Calculated properties

a-InGaZnO4 at a low density of 5.53 g/cm³, metal atom (of those within 4 Å) whose 1s level changes most at interstitial H (charge +1); DFT-r2SCAN (remark: such values missed their lab check; a learned potential made the glass; some sites aren't minima in HSE06; some sites include a lasting rearrangement of the glass); size of the quadrupole coupling C_Q of ⁶⁷Zn (mean over 11 sites where that is Zn) 27.1 MHz; size of the quadrupole coupling C_Q of ⁶⁷Zn (lowest of 11 sites where that is Zn) 10.7 MHz; size of the quadrupole coupling C_Q of ⁶⁷Zn (highest of 11 sites where that is Zn) 55.6 MHz; scatter (1σ) of the size of the quadrupole coupling C_Q of ⁶⁷Zn (over 11 sites where that is Zn) 12.2 MHz